One B atom captured by the Zr monovacancy in orthorhombic zirconium disilicide (space group Cmcm, #63) (B next to 3 Si and 1 Zr, displaced Si neighbours, energy includes creating the vacancy, B referred to rhombohedral α-B, removed Zr to pure Zr) was studied in PBEsol on rescaled r2SCAN geometries (remark: not checked against measurements), where its solution energy (without zero-point energy) equals 4.50 eV. an added Re atom in a-ZrB2 (geometry-optimized from the largest cavities, site average) was studied in RPBE on r2SCAN geometries (remark: not checked against measurements; a learned potential made the glass), where its solution energy (against bulk Re) equals 0.04 eV.